With r2SCAN, we obtain for CrVAs2 in Pmc2_1, #26 a maximum on-site magnetic moment of 2.81 μB, a net magnetization of 0.00 T, an absolute DOS spin polarization at E_F of 0.00 % and an energy of the lowest non-ferromagnetic order relative to the ferromagnetic state of -74 meV per magnetic atom.